- bare Cu(111) vs. β-Si3N4(0001) (6.0 nm⁻² OH, 6.0 nm⁻² NH), initial uptake of trichloro(cyclopentadienyl)hafnium with no inhibitor, precursor gas at 10 Pa: transition-state theory on optB88-vdW//r2SCAN+rVV10 (no better than guessing on published processes) (remark: r2SCAN+rVV10 missed its lab check on sticking probabilities; first steps on ideal surfaces, not a film's selectivity; the limits are for a further step that takes 1 s or no time; the slab has a lower form; this approach missed its lab check on selectivity) lower bound of log10 of the Cu(111)-to-hydroxylated-Si3N4 uptake-rate ratio at 150 °C -5.6, lower bound of log10 of the Cu(111)-to-hydroxylated-Si3N4 uptake-rate ratio at 250 °C -6.8, lower bound of log10 of the Cu(111)-to-hydroxylated-Si3N4 uptake-rate ratio at 350 °C -7.6, upper limit of log10 of the uptake rate on Cu(111) over that on hydroxylated Si3N4 at 150 °C 3.3, upper limit of log10 of the uptake rate on Cu(111) over that on hydroxylated Si3N4 at 250 °C 3.6, upper limit of log10 of the uptake rate on Cu(111) over that on hydroxylated Si3N4 at 350 °C 3.3